{"formula": "Te2Se", "sg": "P6_3mc, no. 186", "case": "relaxed from Cmc2_1", "xc": "r²SCAN", "computed smallest direct gap [eV]": 0.658}
{"formula": "Nb3CrAl2Si2", "sg": "P3m1, no. 156", "xc": "PET-OMat-S (machine-learned potential)", "remark": "without LO-TO splitting", "highest zone-center phonon frequency [cm-1]": 437}
{"formula": "In2Au4BiSb", "sg": "Amm2, no. 38", "case": "+0.8% uniaxial strain parallel to [010]", "xc": "r²SCAN", "volume [Å³/atom]": 22.5}
{"formula": "NbIrGa5", "sg": "P4/mmm", "xc": "PET-OMat-S (machine-learned potential)", "bulk modulus [GPa]": 118}